DFT results

[r²SCAN+rVV10, for the best-conducting or the mean polarisation] orthorhombic CuAsTe in Pnma, wavelength: 2500, thickness: 10 (remark: above a zero of ε1 at 0.35 eV that is too damped to count): energy ħω_pl of the lowest plasma resonance (highest-conductivity or mean polarisation) = 16.44 eV
[r²SCAN+rVV10, for the best-conducting or the mean polarisation] monoclinic Y3Se4 in C2/m: energy ħω_pl of the lowest plasma resonance (highest-conductivity or mean polarisation) = 1.39 eV
[r²SCAN, for the best-conducting or the mean polarisation] monoclinic HfNb5C6 in C2/m (remark: above a zero of ε1 at 2.16 eV that is too damped to count): energy ħω_pl of the lowest plasma resonance (highest-conductivity or mean polarisation) = 18.02 eV
[r²SCAN, for the best-conducting or the mean polarisation] tetragonal Dy2Ni2Sn in P4/mbm (remark: above a zero of ε1 at 4.44 eV that is too damped to count): energy ħω_pl of the lowest plasma resonance (highest-conductivity or mean polarisation) = 14.97 eV
[r²SCAN+rVV10, for the best-conducting or the mean polarisation] cubic HfPdCuIn in F-43m (remark: above a zero of ε1 at 0.78 eV that is too damped to count): energy ħω_pl of the lowest plasma resonance (highest-conductivity or mean polarisation) = 13.45 eV
[PBEsol, for the best-conducting or the mean polarisation] monoclinic Sc4Se3S2 in C2/m, wavelength: 555, thickness: 200: energy ħω_pl of the lowest plasma resonance (highest-conductivity or mean polarisation) = 1.45 eV
[r²SCAN, for the best-conducting or the mean polarisation] tetragonal TiNbN2 in P4/mmm: energy ħω_pl of the lowest plasma resonance (highest-conductivity or mean polarisation) = 3.32 eV
[r²SCAN+rVV10, for the best-conducting or the mean polarisation] Sc4Rh in I4/m (remark: above a zero of ε1 at 2.01 eV that is too damped to count): energy ħω_pl of the lowest plasma resonance (highest-conductivity or mean polarisation) = 12.72 eV